| Formula | Space group | System | Method | Formation enthalpy [eV] |
|---|---|---|---|---|
| Ta3W4Mo2 | P-3m1 | neutral Mo-on-Ta antisite (next to 1 Mo, 3 Ta and 4 W), 36-atom cell, from the pure elements | PET-OMAD-S (machine-learned potential) | -0.07 |